Crystal & Case & Functional & Remark & Final-state relaxation contribution to the Al 2p BE shift vs. the same atom with no defect [eV] \\
\hline
(0001) Al$_{0.25}$Ga$_{0.75}$N capped with Al$_2$O$_3$ & Al atom (bonded to 3 O at 1.71 to 2.20 Å and 1 N at 1.90 Å; 2.5 Å from the defect's centre; 1.0 Å into the amorphous Al2O3 from the interface at the N face (000-1) of Al0.25Ga0.75N) at an O vacancy (charge +2; 1.1 Å into the amorphous Al2O3 from the interface at the N face (000-1) of Al0.25Ga0.75N) in a stack & PBEsol ΔSCF on HSE06 geometries & atoms' shifts narrowly missed their lab check; one small model of the interface; the glass has partly ordered; includes a wider rearrangement of the stack; the frozen core made Al's shifts 12% off in test molecules & -0.20 \\